With transition-state theory on r2SCAN+rVV10 (no better than guessing on published processes), we obtain for the initial uptake of tricarbonyl(trimethylenemethane)ruthenium after the inhibitor N,N-dimethylaniline (100 Pa; a full layer wherever it stays) on bare TiN(100) surface versus an amorphous SiO₂ surface with 4.1 OH per nm² (at 10 Pa precursor) (remark: this method missed its lab check on sticking probabilities; first steps on ideal surfaces, not a film's selectivity; one patch of a glass that a learned potential made; the reference surface relaxed to a lower form; the slab has a lower form; this approach missed its lab check on selectivity) a decimal log of the ratio of uptake rates on TiN(100) and on SiO₂ at 150 °C of 7.2.